Simulation summary

| formula | space group | method | formation energy [eV/atom] |
|---|---|---|---|
| tetragonal Ta-Ir-Al compound TaIr2Al | P4/mmm, No. 123 | DFT-r2SCAN | -0.9 |